| Crystal | Case | Method | Remark | Result |
|---|---|---|---|---|
| interstitial hydrogen in amorphous indium gallium zinc oxide (In:Ga:Zn = 1:2:1) | mean over O sites whose first shell is 2 In + 2 Zn | r²SCAN | a learned potential made the glass; not checked against measurements | ΔE_site relative to the average oxygen site (charge +1) 0.05 eV |
| oxygen vacancy in amorphous In–Ga–Zn–O (In:Ga:Zn = 1:3:6) | mean over O sites whose first shell is 2 Ga + 2 Zn | r²SCAN | a learned potential made the glass; not checked against measurements | ΔE_site relative to the average oxygen site (charge +2) 0.25 eV |
| oxygen vacancy in amorphous In–Ga–Zn–O (In:Ga:Zn = 3:1:1) | mean over O sites whose first shell is 1 In + 2 Zn | r²SCAN | a learned potential made the glass; not checked against measurements | ΔE_site relative to the average oxygen site (charge +2) -0.14 eV |
| oxygen vacancy in amorphous In–Ga–Zn–O (In:Ga:Zn = 2:3:1) | mean over O sites whose first shell is 2 Ga + 2 Zn | r²SCAN | a learned potential made the glass; not checked against measurements | ΔE_site relative to the average oxygen site (charge +2) -0.06 eV |
| interstitial hydrogen in amorphous indium gallium zinc oxide (In:Ga:Zn = 2:1:3) | mean over O sites whose first shell is 3 In + 1 Ga | r²SCAN | a learned potential made the glass; not checked against measurements | ΔE_site relative to the average oxygen site (charge +1) 0.02 eV |
| a-InGaZnO4:H_i | mean over O sites whose first shell is 1 In + 3 Zn | r²SCAN | a learned potential made the glass; not checked against measurements | ΔE_site relative to the average oxygen site (charge +1) -0.13 eV |
| oxygen vacancy (V_O) in amorphous indium gallium oxide with In:Ga = 2:1 | mean over O sites whose first shell is 1 In + 3 Ga | r²SCAN | a learned potential made the glass; not checked against measurements | ΔE_site relative to the average oxygen site (charge +2) 0.22 eV |
| oxygen vacancy in amorphous In–Ga–Zn–O (In:Ga:Zn = 2:1:2) | mean over O sites whose first shell is 1 Ga + 2 Zn | r²SCAN | a learned potential made the glass; not checked against measurements | ΔE_site relative to the average oxygen site (charge +2) 0.43 eV |
| oxygen vacancy (V_O) in amorphous indium zinc oxide with In:Zn = 1:1 | mean over O sites whose first shell is 2 In + 1 Zn | r²SCAN | a learned potential made the glass; not checked against measurements | ΔE_site relative to the average oxygen site (charge +2) -0.16 eV |
| oxygen vacancy in amorphous In–Ga–Zn–O (In:Ga:Zn = 1:1:2) | mean over O sites whose first shell is 2 In + 1 Zn | r²SCAN | a learned potential made the glass; not checked against measurements | ΔE_site relative to the average oxygen site (charge +2) -0.25 eV |
| a-In-Zn-O (In:Zn = 1:2) containing an H_i defect | mean over O sites whose first shell is 2 In + 2 Zn | r²SCAN | a learned potential made the glass; not checked against measurements | ΔE_site relative to the average oxygen site (charge +1) 0.06 eV |
| oxygen vacancy in amorphous In–Ga–Zn–O (In:Ga:Zn = 3:2:1) | mean over O sites whose first shell is 3 In + 1 Zn | r²SCAN | a learned potential made the glass; not checked against measurements | ΔE_site relative to the average oxygen site (charge +2) -0.08 eV |
| interstitial H in amorphous Ga-Zn oxide (Ga:Zn = 5:1) | mean over O sites bonded to 4 Ga | r²SCAN | a learned potential made the glass; not checked against measurements | ΔE_site relative to the average oxygen site (charge +1) 0.32 eV |
| oxygen vacancy in amorphous In–Ga–Zn–O (In:Ga:Zn = 1:4:1) | O-site average, CN(O–Ga) = 3 | r²SCAN | a learned potential made the glass; not checked against measurements | ΔE_site relative to the average oxygen site (charge +2) 0.16 eV |
| interstitial H in amorphous In-Ga oxide (In:Ga = 1:1) | mean over O sites bonded to 4 In | r²SCAN | a learned potential made the glass; not checked against measurements | ΔE_site relative to the average oxygen site (charge +1) 0.15 eV |
| an O vacancy in amorphous In2O3 | mean over O sites bonded to 4 In | r²SCAN | a learned potential made the glass; not checked against measurements | ΔE_site relative to the average oxygen site (charge +2) 0.06 eV |